Compound & Space group & Case & Theory & Remark & Result \\
\hline
Ir & Fm$\bar{3}$m & interstitial carbon at a coherent (111) twin boundary & RPBE on r2SCAN geometries & not checked against measurements & ΔE$_{seg}$, most favourable site in the fault, negative values favouring segregation 0.126 eV; segregation energy at the lowest-energy site near the fault (negative = bound) 0.036 eV \\
Al3Sc & Pm-3m & Mn on Sc's site at the coherent twin boundary on (111) & PBEsol on r2SCAN geometries & not checked against measurements; the reference site may not be converged & ΔE$_{seg}$ (site adjacent to the fault plane, nearest position, negative = segregation favored) -0.002 eV; segregation energy at the lowest-energy site near the fault (negative = bound) -0.114 eV \\
Ag replacing one Si atom at a depth of 0.6 Å in Ni-terminated δ-Ni$_{2}$Si(100) & - & unit cell with b < a < c & r2SCAN+rVV10 on rescaled rev-vdW-DF2 geometries & the same calculation in rev-vdW-DF2 missed its lab check on pure metals & solute segregation energy (zero at the corresponding site 3.5 Å deep, negative where this site is more stable) -0.36 eV \\
SiC & P63mc & Sc on Si's site at the single Shockley stacking fault (3,1) on (0001), 4H polytype, Zhdanov numbers counted towards the Si face, charge -1 & HSE06 on r2SCAN geometries (VASP) & not checked against measurements; uncertain by about 0.005 eV from the potential step across the fault & energy change on moving the guest from a bulk cubic site on its lower-energy side of the polar fault to the site nearest the fault plane (negative if bound) 0.219 eV; energy change on moving the guest from a bulk cubic site on its lower-energy side of the polar fault to the lowest-energy site near the fault (negative if bound) -0.053 eV \\
Rh & Fm$\bar{3}$m & substitutional Se on the Rh site at the (111) intrinsic stacking fault & PBEsol on r2SCAN geometries & not checked against measurements & ΔE$_{seg}$ (site adjacent to the fault plane, nearest position, negative = segregation favored) -0.149 eV \\
Mo & Im-3m & Sc on Mo's site at the top of the slip by 1/2[1-11] on (110) & RPBE on r2SCAN geometries & not checked against measurements & ΔE$_{seg}$ (site adjacent to the fault plane, nearest position, negative = segregation favored) -0.203 eV \\
InAs (indium arsenide) & F$\bar{4}$3m & substitutional Bi on the As sublattice at an anti-phase boundary on (110), after a lateral shift from the ideal structure, charge state 0 & PBEsol on r2SCAN geometries & not checked against measurements; the reference site may not be converged & ΔE$_{seg}$ (site adjacent to the fault plane, nearest position, negative = segregation favored) -0.215 eV \\
Al_Ti in C49-TiSi$_{2}$(021) (Si termination, site depth 1.0 Å) & - & axes a < c < b, Al relaxes off the site & RPBE on rescaled rev-vdW-DF2 geometries & the same calculation in rev-vdW-DF2 missed its lab check on pure metals; the real surface would probably be partly covered by its own adatoms; reference state: metastable, as a structure with a displaced host atom lies lower & solute segregation energy (zero at the corresponding site 4.5 Å deep, negative where this site is more stable) -1.24 eV \\
Ge_Rh in RhSi(011) (structure type MnP, Si termination, depth 0.5 Å) & - & b < a < c setting, Ge relaxes off-site & RPBE on rescaled rev-vdW-DF2 geometries & the same calculation in rev-vdW-DF2 missed its lab check on pure metals; metastable, as the impurity lies lower away from the site; reference state: a whole plane shifted sideways, so it may depend on the slab's size; reference state: metastable, as a structure with a displaced host atom lies lower & solute segregation energy (zero at the corresponding site 3.3 Å deep, negative where this site is more stable) -1.05 eV \\
Al & Fm-3m & Be on Al's site at the top of the slip by 1/6[11-2] on (111) & RPBE on r2SCAN geometries & not checked against measurements & ΔE$_{seg}$ (site adjacent to the fault plane, nearest position, negative = segregation favored) 0.020 eV; segregation energy at the lowest-energy site near the fault (negative = bound) -0.011 eV \\
ZnO (zinc oxide) & P6$_{3}$mc & (0001) intrinsic stacking fault of type I2 with an He interstitial, net charge 0 e & HSE06 on r2SCAN geometries & not checked against measurements & ΔE$_{seg}$, most favourable site in the fault, negative values favouring segregation 0.277 eV; segregation energy at the lowest-energy site near the fault (negative = bound) -0.001 eV \\
TiN (titanium nitride) & Fm$\bar{3}$m & O substituting for N at the unstable stacking fault for 1/2[1$\bar{1}$0] slip on (110) & RPBE on r2SCAN geometries & not checked against measurements & ΔE$_{seg}$ (site adjacent to the fault plane, nearest position, negative = segregation favored) -0.373 eV \\